| compound | case | theory | remark | log10 surface reaction rate constant (s⁻¹, from the adsorbed state, 400 °C) |
|---|---|---|---|---|
| α-cristobalite SiO2(101) with 4.9 single silanols per nm² | reaction Y-O-H* + GaMe3 → Y-O-GaMe2* + CH4 (next cycle's ligand exchange; following O-H* + YCp3 → O-Y(C5H5)2* + CpH and then O-Y(C5H5)2* + H2O → O-Y(C5H5)(OH)* + CpH and then O-Y(C5H5)(OH)* + H2O → O-Y(OH)2* + CpH; the grafted Y is bonded to three O and one OH of the surface), 1.63 nm² cell | transition-state theory on RPBE//r2SCAN+rVV10 | r2SCAN+rVV10 missed its lab check on barriers; a surface group had already gained or lost an atom, unlike in the equation; the starting fragment isn't quite the equation's | 5.4 |